1. hexagonal vanadium monosulfide (VS) [P63/mmc]: DFT (r2SCAN) E_f -1.32 eV/atom; vs experiment: formation enthalpy -188 kJ/mol (B8, 298 K)